| compound | theory | remark | reaction energy for separately adsorbed reactants and products [eV] |
|---|---|---|---|
| the reaction RuCp2* → Ru(cyclo[CCHCHCHCH])(Cp)* + H* on Ru(10-11) | RPBE//rev-vdW-DF2 | this method puts whole depositions too far uphill | -2.24 |
| CH3C(O)O* + O* → CH2C(O)O* + OH* step on the (321) surface of Mo | optB88-vdW//rev-vdW-DF2 | not checked against measurements | 0.63 |